We ran AM05 on Pt₃YP [P4mm] and found that its density of electronic states g(E) within roughly 0.4 eV on either side of the Fermi level is 0.471 states/eV per atom.
We ran DFT-HSE06 on PbSnCo [Ima2] and found that its density of electronic states g(E) within roughly 0.4 eV on either side of the Fermi level is 0.405 states/eV per atom and its maximum phonon frequency at Γ (simulation cell) is 192.9 1/cm.
When VP [P-6m2] is calculated with LAK (remark: doubtful: the average over energy may be far from the value at the Fermi level itself, and can even change the other way), the density of electronic states g(E) within roughly 0.4 eV on either side of the Fermi level is 0.413 states/eV per atom.
When SnAlCo₂Fe₈ [I4/mmm] is calculated with r²SCAN+rVV10, the density of electronic states g(E) within roughly 0.4 eV on either side of the Fermi level is 0.651 states/eV per atom, the spin polarization ratio near the Fermi energy is -52.14 % and the largest on-site spin moment is 2.931 Bohr magnetons.
We ran r²SCAN-L on BiInSbTe [P-1] and found that its density of electronic states g(E) within roughly 0.4 eV on either side of the Fermi level is 0.319 states/eV per atom.
When La₆AsP₃Se₂ [C2] (ε_biax = +0.8% in the (100) plane) is calculated with DFT-PBEsol, the density of electronic states g(E) within roughly 0.4 eV on either side of the Fermi level is 0.343 states/eV per atom, the energy difference ΔE with respect to the unstrained lattice is 1.250 meV/atom and the average in-plane normal stress (+ tensile, − compressive) is 0.918 GPa.
When In₃Ru₆Ta₂Zr [Cmmm] is calculated with DFT-PBEsol, the density of electronic states g(E) within roughly 0.4 eV on either side of the Fermi level is 0.247 states/eV per atom, the Hill shear modulus is 104.7 GPa, the Hill-averaged Young's modulus is 270.3 GPa, the maximum phonon frequency at Γ (simulation cell) is 237.0 1/cm, the ΔH_mix relative to TaRu₂In (P4/mmm) and ZrRu₂In (P4/mmm) is -22.35 meV/atom and the Poisson's ratio (Hill) is 0.291.
We ran r²SCAN+SOC on VTi₂C₃ [P4/mmm] and found that its density of electronic states g(E) within roughly 0.4 eV on either side of the Fermi level is 0.329 states/eV per atom.
When BiCu₂LiS₄ [I-42m] is calculated with DFT-PBEsol, the density of electronic states g(E) within roughly 0.4 eV on either side of the Fermi level is 0.535 states/eV per atom, the Hill shear modulus is 14.90 GPa, the Hill-averaged Young's modulus is 41.01 GPa, the elastic modulus C11 is 66.95 GPa, the elastic modulus C12 is 46.03 GPa and the elastic modulus C13 is 49.35 GPa.
We ran DFT (LDA) on Ti3W3Ge2Si [P-62m] and found that its density of electronic states g(E) within roughly 0.4 eV on either side of the Fermi level is 0.740 states/eV per atom.
When In₃NAsSb [Cm] is calculated with DFT-r2SCAN, the density of electronic states g(E) within roughly 0.4 eV on either side of the Fermi level is 0.161 states/eV per atom.
When WMo₂Ti₃B₆ [C2] is calculated with LAK, the density of electronic states g(E) within roughly 0.4 eV on either side of the Fermi level is 0.208 states/eV per atom.
We ran SOGGA on AlCu [Pmma] (with the lattice vectors of AgAl) and found that its density of electronic states g(E) within roughly 0.4 eV on either side of the Fermi level is 0.287 states/eV per atom and its maximum phonon frequency at Γ (simulation cell) is 197.0 1/cm.
We ran DFT-PBEsol on CrAu3 [Pm-3m] (remark: not the ground state) and found that its density of electronic states g(E) within roughly 0.4 eV on either side of the Fermi level is 0.474 states/eV per atom, its Hill shear modulus is 32.11 GPa, its Hill-averaged Young's modulus is 90.19 GPa, its maximum phonon frequency at Γ (simulation cell) is 180.8 1/cm, its largest on-site spin moment is 3.801 Bohr magnetons and its Poisson's ratio (Hill) is 0.404.
We ran r²SCAN+rVV10+SOC on Sn₂Ir₂LaCa [P4mm] and found that its density of electronic states g(E) within roughly 0.4 eV on either side of the Fermi level is 0.503 states/eV per atom.
When Au₃Ag₂Ca [R3m] is calculated with DFT-r2SCAN, the density of electronic states g(E) within roughly 0.4 eV on either side of the Fermi level is 0.343 states/eV per atom, the maximum phonon frequency at Γ (simulation cell) is 226.2 1/cm and the ΔH_mix relative to CaAu₅ (F-43m) and CaAg₅ (F-43m) is -59.49 meV/atom.